Simulation summary

CuFeSe2 (copper iron selenide) [P4/nmm], Co substitutional on Cu, dopant: Co, 25% by rev-vdW-DF2 → unit cell dimension a 3.671 Å, lattice constant c 11.07 Å, average distance from the dopant site to its 8 nearest neighbors 2.475 Å, relative change in mean atomic volume 0.103 %
ordered H2Mg0.5Cd0.5O2 [C2/m] by SevenNet-l3i5+D3(BJ) (machine-learned potential) → modulus of rigidity (Hill average) 32.71 GPa, Hill Young's modulus E_H 82.94 GPa, maximum zone-centre vibrational frequency of the computational cell 3742 cm⁻¹, energy relative to the composition-weighted average of H2CdO2 and H2MgO2 in their P-3m1 forms 12.62 meV atom⁻¹, ν (Hill average) 0.268
Sn2CdSeTe2 [P3m1], Cl substituting for Se, 1 in 4 by PBE → electronic density of states near the Fermi level (within about 0.4 eV) 0.208 states/eV per atom
(0 1 0)-oriented PtNiGeSi surface [P2_1/m], 3.5-Å-thick slab by PBEsol (remark: doubtful) → work function φ 4.55 eV
ordered HfSe1.5Te0.5 [P-3m1] by PBE+D3(BJ) → electronic density of states near the Fermi level (within about 0.4 eV) 0.187 states/eV per atom
(1 1 0)-oriented beta-HgS surface [F-43m], 10.4-Å-thick slab by r2SCAN → VBM depth below vacuum 5.75 eV [observed: HgS (phase not stated): ionisation energy = 5.9 eV (photoelectric threshold)]
ordered Ba0.5Sr0.5TiO3 [Fm-3m] by PBEsol → average ε_∞ 6.561, n_avg (long-wavelength limit, mean over directions) 2.561, n_e − n_o 0.000 [observed: Ba0.5Sr0.5TiO3 (alloy, Pm-3m): electronic permittivity = 5.37 (298 K, square of refractive index, film deposited at 0% OMR, refractive index squared), refractive index = 2.45 (film, at 470 nm, 298 K)]
(0001)-oriented hcp Sc surface, 5.2-Å-thick slab by PBE → γ_surf 1.19 J m⁻²